Within ωB97M-V//r²SCAN+rVV10 with a CCSD(T) cluster correction, the etch step (*Si)2(*SiH)SiH + H2O(g) + H2O(g) → (*Si)(*SiH)SiH(OH) + *SiH + H2O(g) (H2O breaking the Si-Si back bond, with a second H2O as the proton's relay) on Si(100)-(2×1) slab fully H-capped at the dimers, one H per dimer atom (1.18 nm² surface cell) (remark: not checked against measurements) is found to have a total co-adsorption energy of the two molecules in the initial state, negative for binding of -0.63 eV, a net reaction energy including product desorption, relative to the separated reactants of -0.01 eV, a reaction energy from the separated reactants to the adsorbed products, before desorption of -0.40 eV and a desorption energy (E_des) of the gas-phase product of 0.39 eV.

Within ωB97M-V//r²SCAN+rVV10, the reaction O-H* + SiMe3(OMe) + MeNH2 → O-SiMe3* + MeOH + MeNH2 (first ligand exchange) on α-cristobalite SiO2(101) terminated by 4.9 non-geminal single silanol groups per nm² (1.63 nm² surface cell) (remark: not checked against measurements) is found to have a co-adsorption energy of the two molecules in the initial state, with negative values meaning binding of -1.61 eV, an overall reaction energy, from separated reactants to separated products of -0.26 eV, an E_rxn at the most stable site found (separated products vs. separated reactants) of -0.49 eV, a reaction energy from separated reactants to adsorbed products, before desorption of -1.51 eV and a combined desorption energy of both gas-phase products of 1.25 eV.